Task: estimate the rev-vdW-DF2//r2SCAN+rVV10 result for the reaction SiHCl3(g) → SiHCl2* + Cl* (dissociative adsorption; the two halves go to the two atoms of one dimer) at whichever two nearby dimer atoms give the lowest path (bare Si and bare Si) on clean silicon (001) 2×1 surface under an equibiaxial in-plane strain of +1.5% (surface cell area 2.44 nm²) (remark: not checked against measurements).
Answer: adsorption energy prior to reaction, negative for binding -0.39 eV and product energy referenced to the separated reactants -2.32 eV